At the HSE06 ΔSCF on r²SCAN+rVV10 geometries level, a surface Zr atom (bonded to H and 6 O; 1.3 Å below the adsorbate-free surface's top heavy atom) beside reacted SiHMe3 (split into C3H9Si (on O) and H (on Zr)) on bare monoclinic ZrO2(-111) (coverage 0.75 per nm²) (remark: its lab check passed, but had no case like this; other products may be lower; less sure for a transition metal in a compound) shows a binding energy offset of the zirconium 3d5/2 photoemission peak from the substrate's own peak of -0.36 eV.